DFT results

HSE06 run on NaLiO in P63/mmc finished: calculated least direct gap = 4.83 eV
r2SCAN+rVV10 run on rubidium magnesium trifluoride in P63/mmc finished: density = 3.60 g/cm³, cohesive energy = 4.56 eV/atom
HSE06 run on Rb4UO5 in I4 finished: calculated band gap = 4.02 eV
HSE06 run on KNa2AgBr4 in P4/mmm finished: calculated least direct gap = 3.79 eV
Boltzmann equation in r2SCAN+rVV10 run on calcium diiodide in Pbcn, temperature: 300 finished: mean lattice thermal conductivity at 300 K by the Boltzmann equation in r2SCAN = 0.85 W/(m K)
r2SCAN+D4 run on NbVO5 in Pmn21 finished: volume = 13.0 Å³ per atom
r2SCAN with independent particles and G0W0's gap run on BaSbS3 in P21/c, gap: G0W0, wavelength: 589, thickness: 500 finished: spread of the onset of absorption between polarisations = 0.17 eV, absorption coefficient at 589 nm = 0.00 per μm, electronic permittivity by independent particles = 4.93, Abbe number = 13.7
r2SCAN run on Ce2ZrO6 in P-3m1 finished: volume = 12.6 Å³ per atom